First-principles data

r2SCAN predicts that the (001) surface of α-Ca(BH4)2 [Fddd] (top layer 2 H, then BH2) has a filled surface states above valence top of 0.26 eV and a tensile surface stress averaged over directions of 0.8 N/m.